{"compound": "Zn4SeS3", "space_group": "P-43m", "system": "interstitial O, an ordered alloy", "method": "G0W0@r2SCAN + r2SCAN relaxation energies", "remark": "a lower state may be missing; the host's gap may be too narrow; not converged with the cell's size; not checked against measurements", "(+/0) defect level above the top of the valence band [eV]": 0.41, "(0/2-) defect level above the top of the valence band [eV]": 2.03}
{"compound": "non-crystalline In–Ga–Zn oxide with [In]:[Ga]:[Zn] = 10:1:1", "system": "H atom (of a hydroxyl; nearest O at 0.987 and 1.74 Å; its O has In at 2.12 Å (which has 5 O), Zn at 2.17 Å (4 O), In at 2.35 Å (6 O)) at interstitial H (charge -1; as a hydroxyl; nearest metals In at 2.3 Å, Zn at 2.4 Å, In at 2.5 Å, In at 2.7 Å and In at 2.9 Å)", "method": "HSE06 on r2SCAN geometries", "remark": "such values missed their lab check, which had only other elements; a learned potential made the glass; it may ionize in a larger cell; metals trap two of the electrons, and in HSE06 such forms are almost never as stable as charge +1; includes a lasting rearrangement of the glass", "C_Q(²H) [MHz]": 0.226, "asymmetry parameter of the nuclear quadrupole interaction": 0.01}
{"compound": "subsurface O interstitial in TiSi(210) (Si/Ti termination)", "system": "axes b < c < a, 1.0 O atoms/nm², most stable site 2.15 to 4.3 Å deep", "method": "rev-vdW-DF2", "frozen-host frequency of the lowest-lying of the three vibrational modes of the oxygen atom [cm⁻¹]": 312, "O vibrational frequency (second highest of three modes, frozen lattice) [cm⁻¹]": 334, "highest of the three vibrational frequencies of O (host atoms fixed) [cm⁻¹]": 544}
{"compound": "Ta(110) with its terrace covered by 0.8 Br per nm²", "system": "etch step *Ta + *Br → TaBr(g) (the Ta is an adatom, and takes Br from the terrace), 1.23 nm² surface cell", "method": "RPBE//r2SCAN+rVV10", "remark": "not checked against measurements; a higher saddle may lie on the way; the open-shell product is less sure", "maximum energy climb along the path through desorption, from any state to a later one [eV]": 6.07}
{"compound": "rock-salt MgO", "system": "substitutional Ni impurity at the Mg site, total magnetic moment 0 μB for q = +2 and 1 μB for q = +1", "method": "DD-r2SCAN", "remark": "a lower electronic state was found; such values missed their lab check", "0 K emission peak width (FWHM) for capture of a CBM electron by the +2 charge state [eV]": 0.74}
{"compound": "SiO2/4H-SiC(11-20)", "system": "C atom (bonded to 3 Si at 1.75 to 1.78 Å; 2.9 Å from the defect's centre; 1.0 Å into the 4H-SiC from the interface) at a C vacancy (charge 0; 2.2 Å into the 4H-SiC from the interface) in a stack", "method": "r2SCAN ΔSCF on HSE06 geometries", "remark": "atoms' shifts narrowly missed their lab check; one small model of the interface; atoms move off their sites", "C 1s CLS vs. the mean BE inside defect-free 4H-SiC [eV]": -1.96}
{"compound": "N on O's site near the interface of amorphous Al2O3 on amorphous InGaZnO4", "system": "0.6 Å into the amorphous InGaZnO4 from interface 2, at a site bonded to 1 Al + 1 Ga + 1 In", "method": "TASK", "remark": "one site in one model; not converged with the cell's size; the same calculation in HSE06 missed its lab check", "U_eff = E(q+1) + E(q−1) − 2E(q) at q = 0 [eV]": 0.68}
{"compound": "Ir", "space_group": "Fm-3m", "system": "F-O pair (F off-centre on a vacant Ir site and O off-centre on a vacant Ir site), 108-site supercell, 2.36 Å apart, on lattice sites 2.72 Å apart, sharing no host neighbours, F beside 3 Ir, O beside 2 Ir", "method": "r²SCAN", "shortest O-Ir interatomic distance [Å]": 1.94, "offset Δr(O) from the lattice site [Å]": 1.31}
{"compound": "wurtzite GaN", "space_group": "P63mc", "system": "B on Ga's site next to Be on Ga's site, charge 0, spin 1/2, about Cs symmetry, nucleus: Ga with 4 N at 1.94 to 1.98 Å, 4.02 Å from the atom with the most spin, mean of 2 alike", "method": "r2SCAN on HSE06 geometries", "remark": "the isotropic part lacks core polarization; in a test radical the isotropic part was over 25% off the all-electron value", "⁶⁹Ga isotropic hyperfine coupling [MHz]": 1.93, "b(⁶⁹Ga) (axial hf term, A∥ = a + 2b) [MHz]": 2.85}
{"compound": "bixbyite In2O3", "space_group": "#206", "system": "substitutional B impurity at the O site, charge state +5, off-site B (interstitial–vacancy-like), free-carrier scattering neglected, defect concentration 1×10²⁰ cm⁻³", "method": "r2SCAN + T-matrix and Boltzmann transport", "remark": "this method missed its lab check on dopants that give free carriers", "mean phonon-defect scattering rate at 0.5 THz (mass perturbation only) [ns⁻¹]": 3.1e-05, "mean phonon-defect scattering rate at 1 THz (mass perturbation only) [ns⁻¹]": 0.00047, "mean phonon-defect scattering rate at 1.5 THz (mass perturbation only) [ns⁻¹]": 0.0023, "mean phonon-defect scattering rate at 2 THz (mass perturbation only) [ns⁻¹]": 0.0070, "mean phonon-defect scattering rate at 3 THz (mass perturbation only) [ns⁻¹]": 0.025, "mean phonon-defect scattering rate at 4 THz (mass perturbation only) [ns⁻¹]": 0.030}
{"compound": "MgF2(110)", "system": "ligand transfer F* + Ga(NMe2)3 → NMe2* + GaF(NMe2)2, which hands NMe2 to a top Mg atom (originally bonded to 5 F), 1.58 nm² surface cell", "method": "ωB97M-V//r2SCAN+rVV10", "remark": "r2SCAN+rVV10 missed its lab check on barriers; a higher saddle may lie on the way; a lower path may exist", "E_a from the adsorbed state [eV]": 1.99, "apparent activation barrier relative to the separated reactants [eV]": -0.31, "backward barrier from the adsorbed product state [eV]": 0.18, "maximum energy climb along the path through desorption, from any state to a later one [eV]": 4.02}
{"compound": "amorphous Ga-Zn oxide (Ga:Zn = 1:1)", "system": "O atom (bonded to 1 Ga and 3 Zn; 3.24 Å from the defect) at interstitial H (charge +1; as a hydroxyl; nearest metals Ga at 2.4 Å, Ga at 2.5 Å, Zn at 2.8 Å, Zn at 2.8 Å and Ga at 3.0 Å)", "method": "r²SCAN", "remark": "not checked against measurements; a learned potential made the glass; without the cell's charged background, about 0.2 eV higher per unit of positive charge; with the core hole its sign may differ", "O 1s XPS binding energy shift (initial-state approximation) referenced to the mean of all O sites in the defect-free film [eV]": 0.35, "defect-induced initial-state shift in the O 1s binding energy of the same atom [eV]": 0.11}
{"compound": "initial complex formed between PtF6 and CH3SH in the gas phase before protolytic cleavage to Pt(CH3S)F5 and HF", "system": "on the triplet surface", "method": "r2SCAN-D4//ωB97X-D3(BJ)", "remark": "not checked against measurements; strong spin-orbit coupling is left out", "H_rel (298 K, separated reactants as zero) [kJ mol⁻¹]": -149.3}
{"compound": "the reaction Si3H8* → SiH3SiH2* + SiH3* on Si-terminated tetragonal WSi2(112) precovered with 12.9 O per nm²", "system": "1.24 nm² cell", "method": "optB88-vdW//rev-vdW-DF2", "remark": "the same calculation in rev-vdW-DF2 missed its lab check on clean surfaces' barriers; the surface itself rearranges; the layer rearranges into a higher form than its reference, and a lower one may exist; may include a further rebuilding of the surface; a lower path may have been missed; no saddle, and the path may rise further", "E_max(proposed path) − E(separately adsorbed products) [eV]": 3.32, "highest energy on the proposed pathway, relative to the vapour-phase reactant [eV]": 2.36}
{"compound": "HfSiO4", "space_group": "I41/amd", "system": "La on Hf's site, charge +1, spin 1, about C1 symmetry, nucleus: O with 1 Si at 1.65 Å and 1 Hf at 2.09 Å, with the most spin, mean of 2 alike", "method": "DD-PBE0 on HSE06 geometries", "remark": "the defect's images may have set the spin's place", "¹⁷O A_iso [MHz]": -28.8, "¹⁷O dipolar hyperfine coupling T (A∥ = a_iso + 2T) [MHz]": -46.8, "C_Q(¹⁷O) [MHz]": -9.56, "net unpaired spin inside the atomic Voronoi polyhedron [electrons]": 0.572}
{"compound": "the aqueous cleavage of the Si-C bond of Si(OSiH3)2(OH)-CH3 (a cluster model of a low-k organosilicate) by OH⁻ with N(CH3)4⁺", "system": "3 further explicit waters, etchant at 1 mol/L, its parts already together, associative path", "method": "ωB97M-V/C-PCM//B3LYP-D4", "remark": "this method missed its lab check; B3LYP-D4 and ωB97M-V disagree, so the saddle may be misplaced", "Δ‡G at 25 °C (greatest increase from the reactants or any preceding local minimum) [kJ mol⁻¹]": 133.4, "log10 k (Eyring, per bond, k in s⁻¹, 25 °C, 1 M preassociated etchant)": -10.6}
{"compound": "gas-phase ion-pair formation e⁻ + ScCl3(PMe3) → ScCl2(PMe3)⁺ + Cl⁻ + e⁻", "method": "r2SCAN-D4//ωB97X-D3(BJ)", "remark": "not checked against measurements", "thermodynamic energy threshold E_thr at 0 K [eV]": 7.56}
{"compound": "N_O point defect close to the interface of amorphous HfO2 on amorphous InGa3Zn2O8", "system": "at a depth of 6.4 Å in amorphous InGa3Zn2O8 from interface 1, with 2 Ga and 1 In nearest neighbors", "method": "HSE", "remark": "one site in one model", "spin-only total magnetic moment of the supercell, charge state 0 [μ_B]": 1, "minimum bond length at the N atom (N–Ga bond), charge state 0 [Å]": 1.905, "partial charge of the nitrogen atom from intrinsic atomic orbitals, charge state 0 [e]": -0.62, "Hirshfeld spin moment of the N atom carrying the most spin, charge state 0 [μ_B]": 0.78}
{"compound": "I-doped 2H-WS2 (P63/mmc, 6.25% of S sites substituted, 2.3×10²¹ cm⁻³)", "system": "neutral dopants periodically arranged in the layered bulk, cell fixed to the undoped r2SCAN+rVV10 one, spin-orbit interaction omitted", "method": "LAK on r2SCAN+rVV10 geometries", "remark": "the same calculation in HSE06 missed its lab check", "theoretical E_g(charged) − E_g(neutral) for the undoped host with as many extra electrons in jellium [eV]": -0.001}
{"compound": "HfZrO4", "space_group": "#7", "system": "substitutional W impurity at the Hf site, polar orthorhombic phase, Hf and Zr in alternate (001) planes, charge 0, spin 1, about C1 symmetry, nucleus: O with 1 W at 2.09 Å, 2 Zr at 2.16 to 2.27 Å and 1 Hf at 2.23 Å, 2.09 Å from the atom with the most spin", "method": "HSE", "¹⁷O A_iso [MHz]": 1.14, "¹⁷O dipolar hyperfine coupling T (A∥ = a_iso + 2T) [MHz]": 2.01, "C_Q(¹⁷O) [MHz]": 1.56, "nuclear quadrupole coupling asymmetry η": 0.88, "net unpaired spin inside the atomic Voronoi polyhedron [electrons]": 0.062, "atomic p spin population ρ_p (PAW sphere) [electrons]": 0.014}
{"compound": "near-interface O vacancy with incorporated H in the HfO2/Ge(001) stack", "system": "located 0.4 Å into the amorphous HfO2 film from interface 1, the upper (001) germanium surface", "method": "HSE", "remark": "one site in one model; the passivant doesn't stay bonded at the defect", "spin-only total magnetic moment of the supercell, charge state +1 [μ_B]": 0.00, "minimum bond length at the H atom (H–O bond), charge state +1 [Å]": 0.979, "partial charge of the hydrogen atom from intrinsic atomic orbitals, charge state +1 [e]": 0.40}
{"compound": "Cu2O", "space_group": "Pn-3m", "system": "N on O's site, net spin 1 μB at charge 0 and 0 μB at charge -1", "method": "HISS", "remark": "such values missed their lab check", "photon energy of vertical emission on electron capture at charge 0, if radiative [eV]": 1.83, "vertical optical transition energy for electron ionization at q = -1 [eV]": 2.08, "vertical emission energy for radiative capture of a hole by the defect in charge state -1 [eV]": 0.78, "optical ionization energy (vertical) for hole detrapping from charge 0 [eV]": 1.02}
{"compound": "the reaction Ti(N(CH3)2)2Cl2* → Ti(CH3NCH2)(N(CH3)2)Cl2* + H* on Al-terminated Al3Ti(110) precovered with 7.1 CH3 per nm²", "system": "1.4 nm² cell", "method": "harmonic transition-state theory on optB88-vdW//rev-vdW-DF2", "remark": "the same calculation in rev-vdW-DF2 missed its lab check on clean surfaces' barriers; the layer has a lower arrangement that the search missed; the program warned about an electronic state; the search may have missed a lower arrangement of the layer; the layer is metastable; may be too fast, as any rise to the separated fragments isn't counted", "log10(s_r) at 300 °C, with s_r the reactive sticking coefficient without blocking by the layer": -15.7}
{"compound": "Si–Si bond-breaking reaction of NH2O⁻ with SiH3-SiH3, a cluster model for silicon, in water", "system": "plus 3 explicit H2O, etchant conc. 1 M, proceeding associatively", "method": "r2SCAN-D4/SMD//B3LYP-D4", "remark": "this method missed its lab check", "Gibbs free energy of the reactant complex relative to the separated reactants at 25 °C [kJ mol⁻¹]": 20.2, "relative free energy ΔG of the adduct IM1 at 25 °C (separated reactants taken as zero) [kJ mol⁻¹]": 9.8, "relative free energy of the bond-cleaved second intermediate bearing a new group on its center (25 °C, sum of isolated reactants set to zero) [kJ mol⁻¹]": 50.6, "relative Gibbs energy of the third transition state (hydrogen transfer, 25 °C, separated reactants = 0) [kJ mol⁻¹]": 43.4, "relative free energy of the product complex (PC) at 25 °C, with the sum of the isolated reactants set to zero [kJ mol⁻¹]": -66.0}
{"compound": "non-crystalline In–Ga–Zn oxide with [In]:[Ga]:[Zn] = 2:3:1", "system": "O atom (neighbours Zn at 2.01 Å (which has 3 O), In at 2.12 Å (5 O), In at 2.15 Å (6 O), In at 2.30 Å (6 O); 2.71 Å from the defect) at an O vacancy (charge 0; the missing O was bonded to 2 In, 1 Ga and 1 Zn; nearest metals Zn at 1.6 Å, Ga at 1.7 Å, In at 2.4 Å, In at 2.6 Å and In at 3.5 Å)", "method": "r2SCAN ΔSCF", "remark": "not checked against measurements; a learned potential made the glass", "XPS chemical shift ΔE_b of the O 1s level relative to its mean in the defect-free film [eV]": 0.06}
{"compound": "gaseous SiCl4(NHMe2)", "system": "name: tetrachloro(dimethylamine)silicon", "method": "binary-encounter-Bethe (BEB) theory on G0W0 levels//ωB97X-D3(BJ)", "remark": "not checked against measurements", "incident electron energy at maximum ionization cross section [eV]": 70}
{"compound": "Si3Ge in the P-4m2 structure with 1.04% substitution of Si by Te (3.8×10²⁰ cm⁻³)", "system": "ordered alloy, neutral dopants (periodic supercell), site neighbored by 2 Si and 2 Ge, pristine r2SCAN lattice, site symmetry mm2, spin-orbit coupling excluded", "method": "HSE06 on r2SCAN geometries", "remark": "not checked against measurements; another form is close in energy, and other methods may prefer it; its carriers are neither clearly free nor bound", "cell volume times rms matrix element of the dopant potential between conduction states separated by 0.57 Å⁻¹ and lying 0.21 eV from the band edge [eV Å³]": 29}
{"compound": "Ba-alloyed RP Sr5Ti4O13 (1 Sr → Ba per 2 f.u.)", "system": "stress-free, space group Amm2", "method": "r2SCAN+rVV10", "remark": "not checked against measurements; its symmetry isn't settled", "O contribution to the valence band maximum": 0.99, "Ti contribution to the conduction band minimum": 0.95}
{"compound": "near-interfacial V_O defect with one F atom added, a-ZrO2 on a-Al2O3", "system": "0.1 Å into the a-Al2O3 from interface 1", "method": "HSE", "remark": "one site in one model; this method missed its lab check", "isotropic hyperfine coupling constant A_iso of the 17O nucleus with the most spin density, charge state +2 [MHz]": -71.9}
{"compound": "2D PbSnS2 (SnS prototype), top Sn+S, bottom Pb+S", "system": "structure relaxed starting from a polar configuration", "method": "r2SCAN+rVV10", "remark": "not checked against measurements", "d_min(Pb–S) for Pb with CN = 5 [Å]": 2.64, "largest Pb–S interatomic distance for Pb with 5 neighbours [Å]": 3.10, "d_min(Sn–S) for Sn with CN = 5 [Å]": 2.58, "largest Sn–S interatomic distance for Sn with 5 neighbours [Å]": 3.23}
{"compound": "substitutional Pd replacing one Si atom at a depth of 5.4 Å beneath the Si-terminated C49-TiSi2(021) surface", "system": "axes labelled so that a < c < b", "method": "rev-vdW-DF2", "remark": "this method missed its lab check on pure metals; the real surface would probably be partly covered by its own adatoms", "E_sub (Pd replacing Si, solid Pd and Si as references) [eV]": 0.59}
{"compound": "post-reaction complex of the ligand exchange TiHCl3 + AlH3 → TiH2Cl2 + AlH2Cl in the gas phase", "system": "singlet state", "method": "ωB97X-D3(BJ)", "ΔS(298 K, 1 bar) relative to separated reactants [J/(mol K)]": -137.5, "length of the additional Ti-Al bond between the two reactants [Å]": 2.71, "Mayer bond order of the extra titanium–aluminum bond connecting the two reactant fragments": 0.46, "length of the additional Ti-H bond between the two reactants [Å]": 1.81, "Mayer bond order of the extra titanium–hydrogen bond connecting the two reactant fragments": 0.49, "total Hirshfeld charge of the reactant 1 fragment [e]": -0.13}